DFT results

Crystal, System, Theory, Theoretical maximum gap around the Fermi energy [eV], Theoretical energy gap between occupied and unoccupied states [eV]
SiSbSe3, "neutral vacancy on the Se sublattice in a sheet, 30-atom cell", HSE06, 1.296, 1.296